GGA-PBEsol run on Hg1 Mg3 S4 in P-43m (remark: doubtful) finished: hole effective mass mh* harmonically averaged over directions = 0.524 m0
PBEsol on HSE06 bands + SOC run on Ge1 Si1 in Fmmm (remark: doubtful) finished: mean mobility of electrons over crystal directions at 300 K = 5810 cm²/(V s), p-type carrier mobility at 300 K (orientational average) = 1690 cm²/(V s)
GGA-PBEsol run on In4 N4 S1 Zn1 in R3m finished: lowest optical phonon frequency at Γ (imaginary shown as negative) = 42.17 cm-1
BEEF-vdW run on Cd1 Mg1 Se1 Te1 in R3m (remark: without LO-TO splitting) finished: highest phonon wavenumber at q = 0 (without LO–TO splitting) = 230 cm-1
r²SCAN run on Al1 Rh1 in I4_1/amd finished: volume = 13.7 Å³ per atom
HSE06+D3(BJ) run on Bi1 F12 Mg1 Sb1 in P1, +3% equibiaxial strain in (001) finished: volume = 14.3 Å³ per atom
r²SCAN run on Mg1 Y2 Zn1 in P4/mmm finished: intrinsic resistivity at 300 K = 72.7 μΩ·cm
HSE06 run on Se1 Te1 Zn2 in I-42d finished: calculated band gap = 2.21 eV; vs experiment: ZnSe0.5Te0.5 (alloy, F-43m): band gap 2.3 eV
GGA-PBEsol run on BaMg2SbBi in P3m1 (remark: doubtful) finished: static dielectric constant κ = 18.0
r²SCAN+rVV10 run on Co2 P2 Y1 in Fmmm finished: electronic density of states near the Fermi level (within about 0.4 eV) = 0.339 states/eV per atom, spin polarization near the Fermi level = 3.78 %, highest spin magnetic moment among all atomic sites = 0.841 μB
PBEsol+DMFT run on Fe2 Na1 S4 Tl1 in C2 finished: largest long-lived d-shell local moment in the paramagnetic state = 3.087 μB, largest equal-time local magnetic moment of any d shell = 3.312 μB
HSE06 run on F2 H1 Li1 in R-3m (remark: doubtful: it includes the strain energy of another functional's geometry) finished: heat of formation = -2.42 eV/atom; vs experiment: formation enthalpy -945.3 kJ/mol (298 K)
vdW-DF3-opt2 run on Ag1 Ga1 Pt1 Zn1 in P4mm finished: volume = 16.0 Å³ per atom
TM run on Ba3Cd3SbAs2H3 in R3 finished: hole effective mass mh* harmonically averaged over directions = 0.254 m0
PET-MAD-S 1.6 (machine-learned potential) run on Ba2P in I4/mmm finished: highest Gamma-point phonon wavenumber of the calculated cell = 222.8 cm-1
r²SCAN-L run on C3 Ge1 Nb3 Sn1 in Pmm2, +1% equibiaxial strain in (001) finished: electronic density of states near the Fermi level (within about 0.2 eV) = 0.501 states/eV per atom
rVV10 run on Cd1 F4 In2 in I4/mmm, +1.2% equibiaxial strain in (001) finished: volume = 17.8 Å³ per atom
GGA-PBEsol run on Au1 Cs3 K2 Sb2 in R-3m finished: volume = 39.6 Å³ per atom
rev-vdW-DF2 run on Ge1 Pb2 Sn1 in R-3m finished: volume = 36.9 Å³ per atom
PET-OMat-S (machine-learned potential) run on Nb1 Si2 Ti2 in P4/mbm, uniaxially strained by -3% along [110] (remark: without LO-TO splitting) finished: highest phonon wavenumber at q = 0 (without LO–TO splitting) = 488 cm-1
rVV10 run on Pt4 S5 Se5 Zr1 in P3m1 finished: electronic density of states near the Fermi level (within about 0.4 eV) = 0.216 states/eV per atom
HISS run on CuIn2SnBi in P3m1 finished: lowest optical phonon frequency at Γ (imaginary shown as negative) = 37.87 cm-1
PET-OMat-S (machine-learned potential) run on Ag4 Al2 La1 in I4/mmm finished: elastic stiffness constant C44 = 28.05 GPa, ν_VRH = 0.345, polycrystalline longitudinal sound velocity = 3.929 km/s, shear sound speed (polycrystalline) = 1.909 km/s, Debye characteristic temperature from elastic data = 236.6 K
GGA-PBEsol run on Pd2 Sr1 Zr1 in P4/mmm, -1% equibiaxial strain in (001) finished: lowest optical phonon frequency at Γ (imaginary shown as negative) = 68.22 cm-1